Computed values

Calculations on P on the Se site (P_{Se}) (site 2 of 4) in rhombohedral Hg3Cd5S4Se4 (space group R3m) (1-in-12 replacement) with r²SCAN yield a lattice constant a of 4.244 Å, a lattice constant c of 83.48 Å, a mean distance from the doped site to its 4 nearest neighbours of 2.465 Å and a change in volume per atom of -0.721 %.